DFT results

With HSE06 hybrid DFT, we obtain for ordered Na0.75Li0.25S (C222) (remark: doubtful: it includes the strain energy of another functional's geometry) an energy of mixing from LiS and NaS in the I4/mmm structure of 17.67 meV/atom.